Computed values

Crystal; Space group; Case; Functional; D(E) averaged from about 0.4 eV below to about 0.4 eV above E_F [states/eV per atom]
Sr2AuSb; P4/mmm; neutral Au-on-Sr antisite, 32-atom cell; r²SCAN; 0.288